DFT results

We ran PBEsol on Ba₃Ru₂O₇ (space group I4/mmm) (under uniaxial strain of +1% in the [001] direction) and found that its unit-cell edge length a is 3.936 Å, its c-axis lattice parameter is 21.53 Å, its density is 7.227 g/cm3, its mean nearest-neighbour (NN) spacing is 2.176 Å, its minimum distance from O to its nearest neighbors is 1.968 Å and its longest O–X distance (X = first-shell neighbor) is 2.067 Å.
When HfW (space group Cmmm) is calculated with LDA, the lowest zone-centre optic mode frequency (negative when imaginary) is 97.25 cm⁻¹.